compound  space group  case  theory  result
ScRbO2  No. 194  -  r²SCAN  wavenumber of the lowest-lying optical phonon at the Brillouin zone centre (negative if imaginary) -108.3 cm⁻¹; average high-frequency dielectric constant 3.648; isotropically averaged refractive index n(λ → ∞) 1.910
TiBiTe2  No. 187  -  GGA-PBEsol  formation energy from the elements -0.4 eV/atom
NbIrLi  No. 189  -  PET-OMat-S (machine-learned potential)  elastic constant C44 32.46 GPa; Poisson's ratio (Voigt–Reuss–Hill average) 0.375; isotropic aggregate VP 4.572 km s⁻¹; S-wave velocity of the polycrystalline material 2.043 km s⁻¹; Debye temperature from elastic constants 278.0 K
HfNbGe2  No. 44  -  HSE  wavenumber of the lowest-lying optical phonon at the Brillouin zone centre (negative if imaginary) 64.00 cm⁻¹
PbMg4Te3Se2  No. 12  -  HSE  calculated energy gap 1.6 eV
Ba4AsP11  No. 1  -  r²SCAN  formation energy from the elements -0.8 eV/atom
PbGeSi6  No. 38  -  TASK  calculated energy gap 0.0 eV
CuInGeS4  No. 82  constrained to the CuInSiS4 lattice  TASK  calculated energy gap 2.3 eV